Al2NdCeO6 (R32), H in an interstitial position (H_i) / r2SCAN+U (remark: 4f moments left out) / volume that one added H atom takes up 4.9 Å³ / change of the cell's net moment with one H atom added 0.46 μB
AgLiF4 (I4/mcm) / HSE / computed least direct gap 3.16 eV / computed band gap with spin-orbit coupling 3.07 eV